DFT results

We ran DFT (r2SCAN) on rock-salt AsGa in Fm-3m and found that its mass density is 6.344 g/cm³, its average nearest-neighbor distance is 2.665 Å, its lattice parameter a is 5.330 Å and its mean distance between the arsenic site and the 6 closest atoms is 2.665 Å. Experimentally, AsGa (cubic, F-43m) has a density of 5.32 g/cm³ (298 K).
When In2Au4SbP in I4/mmm is calculated with DFT-PBEsol, the mass density is 11.57 g/cm³, the average nearest-neighbor distance is 2.680 Å, the lattice parameter a is 5.505 Å, the lattice parameter c is 11.09 Å and the mean distance between the phosphorus site and the 6 closest atoms is 2.686 Å.
When Au2CuTiTe4 in I-42m is calculated with DFT (r2SCAN), the mass density is 7.240 g/cm³, the average nearest-neighbor distance is 2.617 Å, the lattice parameter a is 6.154 Å, the lattice parameter c is 12.30 Å and the mean distance between the titanium site and the 4 closest atoms is 2.634 Å.
When Mg₃Pb₃Se₂Te₄ in P3m1 is calculated with DFT-PBEsol, the mass density is 5.297 g/cm³, the average nearest-neighbor distance is 2.822 Å, the lattice parameter a is 4.434 Å, the lattice parameter c is 25.09 Å and the mean distance between the lead site and the 4 closest atoms is 3.096 Å.
We ran DFT (r2SCAN) on Cu₈GaGe₂ in Immm and found that its mass density is 8.484 g/cm³, its average nearest-neighbor distance is 2.471 Å, its lattice parameter a is 3.896 Å, its length of lattice vector b is 6.301 Å, its lattice parameter c is 11.53 Å and its first-shell ⟨d⟩ at the Cu site is 2.628 Å.
When Ca₂O₄Ta in I4/mmm is calculated with DFT (r2SCAN), the mass density is 5.731 g/cm³, the average nearest-neighbor distance is 2.058 Å, the lattice parameter a is 3.973 Å, the lattice parameter c is 11.93 Å and the mean distance between the calcium site and the 9 closest atoms is 2.674 Å.
When IrSn₂ in I4/mcm is calculated with DFT (r2SCAN), the mass density is 11.94 g/cm³, the average nearest-neighbor distance is 2.818 Å, the lattice parameter a is 6.453 Å, the lattice parameter c is 5.741 Å and the mean distance between the iridium site and the 10 closest atoms is 2.829 Å.
When Te₃Zr in P4/mmm is calculated with DFT (r2SCAN), the mass density is 6.799 g/cm³, the average nearest-neighbor distance is 3.051 Å, the lattice parameter a is 4.315 Å, the lattice parameter c is 6.217 Å and the mean distance between the zirconium site and the 6 closest atoms is 3.070 Å. As measured, Te3Zr (P21/m) has a density of 6970 kg/m³.